DFT results

a-SiO₂ (4.1 OH/nm²), reaction O-H* + HfCp2Cl2 → O-Hf(C5H5)Cl2* + CpH (HfCp2Cl2 = dichlorobis(cyclopentadienyl)hafnium) at a full inhibitor layer of acetic acid (bound by AcOH + OH* → C2H3O2* + H2O; 3.4 per nm²), 1.45 nm² cell, gas at 10 Pa
functional: transition-state theory on r2SCAN+rVV10
remark: not checked against measurements; a spectator ligand has slipped on or left its metal; one patch of a glass that a learned potential made; the slab has a lower form; with estimated vibrations
log₁₀ of the net reaction rate per surface site (s⁻¹) at 150 °C, side reactions ignored: -32.8
log₁₀ of the net reaction rate per surface site (s⁻¹) at 250 °C, side reactions ignored: -27.1
log₁₀ of the net reaction rate per surface site (s⁻¹) at 350 °C, side reactions ignored: -23.3

bare Ru(0001), reaction Hf(NMe2)4 → Hf(NMe2)3* + NMe2* (Hf(NMe2)4 = tetrakis(dimethylamido)hafnium) at a full inhibitor layer of 1-hexyne (bound by BuCCH → C6H9* + ½ H2; 6.3 per nm²), 1.57 nm² cell, gas at 10 Pa
functional: transition-state theory on rev-vdW-DF2//r2SCAN+rVV10
remark: not checked against measurements; a structure isn't fully relaxed; a surface atom is drawn up, over an unknown barrier; from a constrained structure, not a true saddle; the final products' energy is unknown; with estimated vibrations
log₁₀ of the net reaction rate per surface site (s⁻¹) at 150 °C, side reactions ignored: -103.2
log₁₀ of the net reaction rate per surface site (s⁻¹) at 250 °C, side reactions ignored: -84.8
log₁₀ of the net reaction rate per surface site (s⁻¹) at 350 °C, side reactions ignored: -72.2

bare (110) face of tungsten, reaction [C4H3N]H* + HfCl4 → [C4H3N]HfCl3* + HCl at a full inhibitor layer of pyrrole (bound by pyrrole → C4H4N* + ½ H2; 4.7 per nm²), 1.48 nm² cell, gas at 10 Pa
functional: transition-state theory on optB88-vdW//r2SCAN+rVV10
remark: not checked against measurements; with estimated vibrations
log₁₀ of the net reaction rate per surface site (s⁻¹) at 150 °C, side reactions ignored: -10.0
log₁₀ of the net reaction rate per surface site (s⁻¹) at 250 °C, side reactions ignored: -8.3
log₁₀ of the net reaction rate per surface site (s⁻¹) at 350 °C, side reactions ignored: -7.2

amorphous Si3N4 with 4.3 NH2 and 4.3 NH per nm², reaction [C5H7O2]* + HfCp(NMe2)3 → NMe2* + [C5H7O2]Hf(C5H5)(NMe2)2 (HfCp(NMe2)3 = (cyclopentadienyl)tris(dimethylamido)hafnium) at a full inhibitor layer of acetylacetone (enol) (bound by Hacac + NH2* → C5H7O2* + NH3; 3.4 per nm²), less one molecule per cell,, 1.16 nm² cell, gas at 10 Pa
functional: transition-state theory on HSE06-D3(BJ)//r2SCAN+rVV10
remark: not checked against measurements; from a constrained structure, not a true saddle; its edge-sharing tetrahedra may be unusually reactive; one patch of a glass that a learned potential made; the final products' energy is unknown; the slab has a lower form; with estimated vibrations
log₁₀ of the net reaction rate per surface site (s⁻¹) at 150 °C, side reactions ignored: -49.0
log₁₀ of the net reaction rate per surface site (s⁻¹) at 250 °C, side reactions ignored: -40.4
log₁₀ of the net reaction rate per surface site (s⁻¹) at 350 °C, side reactions ignored: -34.6